Simulation summary

compound; case; theory; remark; ferroelectric switching barrier [meV per formula unit]; E_reversed − E_initial (dopants fixed in place) [meV per formula unit]; half the switched polarization along c [μC/cm2]
polar orthorhombic HfO2 (space group 29) with cation-site Sr at 3.12% and compensating O vacancies on 1.56% of the O sublattice; (001) epitaxial film, biaxial strain of +1%, alloy modelled by one Hf31SrO63 SQS, spatially uniform switching where the spacer layers turn polar and the polar layers turn into spacers; r²SCAN; not checked against measurements; 25.9; 15.8; 43.9